Q: What does r²SCAN+rVV10 give for Au12AgZn3 [P4/mmm]?
A: The density of electronic states g(E) within roughly 0.4 eV on either side of the Fermi level is 0.276 states/eV per atom.

Q: What does AM05 give for a neutral Zn vacancy (site 2 of 2) in NiCu7Zn4 [P-1] (24-atom cell)?
A: The density of electronic states g(E) within roughly 0.4 eV on either side of the Fermi level is 0.357 states/eV per atom.

Q: What does DFT (r2SCAN) give for ordered La3AsSe0.5S1.5 [C2/m]?
A: The density of electronic states g(E) within roughly 0.4 eV on either side of the Fermi level is 0.454 states/eV per atom.

Task: estimate the r²SCAN+D3(BJ) result for a neutral Cu vacancy in CuO [I4/m] (32-atom cell).
Answer: density of electronic states g(E) within roughly 0.4 eV on either side of the Fermi level 0.491 states/eV per atom

Task: estimate the vdW-DF2 result for a neutral Ga-on-Ag antisite in AgGa6Sn [P4/mmm] (32-atom cell) (remark: doubtful).
Answer: density of electronic states g(E) within roughly 0.4 eV on either side of the Fermi level 0.374 states/eV per atom

Task: estimate the hybrid DFT (HSE06) result for TaWSe3Te [P-6m2].
Answer: density of electronic states g(E) within roughly 0.4 eV on either side of the Fermi level 0.303 states/eV per atom

Task: estimate the vdW-DF2 result for a Cl dopant on a S site (next to 3 Ti) in TiPtS4 [P-3m1] (1 in 16).
Answer: density of electronic states g(E) within roughly 0.4 eV on either side of the Fermi level 0.346 states/eV per atom

Q: What does PBEsol+SOC give for PdAl [P213]?
A: The density of electronic states g(E) within roughly 0.4 eV on either side of the Fermi level is 0.269 states/eV per atom.

Q: What does DFT (PBEsol) give for a Pb dopant on an In site in MgSc2In [Cmcm] (1 in 12)?
A: The density of electronic states g(E) within roughly 0.4 eV on either side of the Fermi level is 0.799 states/eV per atom.

Q: What does HSEsol give for MgWPd6 [P4/mmm]?
A: The density of electronic states g(E) within roughly 0.4 eV on either side of the Fermi level is 0.267 states/eV per atom.

Q: What does HSE12s give for Nb substituting for V in VPt3 [Pm-3m] (1 in 8)?
A: The density of electronic states g(E) within roughly 0.4 eV on either side of the Fermi level is 0.401 states/eV per atom, the spin polarisation in the vicinity of the Fermi level is 28.40 %, the total spin moment ms of the cell is 9.858 Bohr magnetons and the maximum site-projected spin moment is 1.975 Bohr magnetons.

Task: estimate the DFT (PBEsol) result for a neutral Bi-on-Ag antisite (site 2 of 3) in Ba2Ag4Sn3Bi [P-4m2] (30-atom cell).
Answer: density of electronic states g(E) within roughly 0.4 eV on either side of the Fermi level 0.402 states/eV per atom

Task: estimate the DFT (PBEsol) result for a Ba dopant on a Ca site in CaNi3Al2 [P6/mmm] (1 in 6).
Answer: density of electronic states g(E) within roughly 0.4 eV on either side of the Fermi level 0.458 states/eV per atom

Q: What does DFT (r2SCAN) give for a neutral Ge vacancy in Rh2Ga2Ge [P-3m1] (30-atom cell)?
A: The density of electronic states g(E) within roughly 0.4 eV on either side of the Fermi level is 0.512 states/eV per atom.

Q: What does HISS give for a neutral La vacancy in LaGe5 [Immm] (24-atom cell)?
A: The density of electronic states g(E) within roughly 0.4 eV on either side of the Fermi level is 0.350 states/eV per atom.

Task: estimate the DFT (r2SCAN) result for NbNi2 [I4/mmm].
Answer: density of electronic states g(E) within roughly 0.4 eV on either side of the Fermi level 0.541 states/eV per atom

Task: estimate the BLYP result for an As dopant on a N site (site 1 of 2) in Ta4CN3 [P-6m2] (1 in 12).
Answer: density of electronic states g(E) within roughly 0.4 eV on either side of the Fermi level 0.368 states/eV per atom

Task: estimate the DFT (PBEsol) result for a neutral Sn-on-Rh antisite in RhPtPdSn [Pmmm] (32-atom cell).
Answer: density of electronic states g(E) within roughly 0.4 eV on either side of the Fermi level 0.551 states/eV per atom

Q: What does DFT-LDA give for IrPdCo2Si2 [P4mm]?
A: The density of electronic states g(E) within roughly 0.4 eV on either side of the Fermi level is 1.037 states/eV per atom and the maximum site-projected spin moment is 0.008 Bohr magnetons.

Task: estimate the HSE03 result for Pt2Co2SiGe [P4mm].
Answer: density of electronic states g(E) within roughly 0.4 eV on either side of the Fermi level 0.218 states/eV per atom, spin polarisation in the vicinity of the Fermi level -40.65 % and maximum site-projected spin moment 1.401 Bohr magnetons

Q: What does vdW-DF3-opt2 give for a Ti dopant on a Ta site in Ta2Ir2Au [P4/mbm] (25% Ti)?
A: The density of electronic states g(E) within roughly 0.4 eV on either side of the Fermi level is 0.620 states/eV per atom.

Q: What does DFT (r2SCAN) give for a Hf dopant on a Sc site (8-fold site) in Sc5Si3 [P63/mcm] (1 in 30)?
A: The density of electronic states g(E) within roughly 0.4 eV on either side of the Fermi level is 0.615 states/eV per atom.

Task: estimate the DFT (r2SCAN) result for Ti2Co3Si [P63/mmc].
Answer: density of electronic states g(E) within roughly 0.4 eV on either side of the Fermi level 0.956 states/eV per atom

Task: estimate the DFT-LDA result for ordered ZrTaSe3.5S0.5 [P-3m1] (middle pair).
Answer: density of electronic states g(E) within roughly 0.4 eV on either side of the Fermi level 0.391 states/eV per atom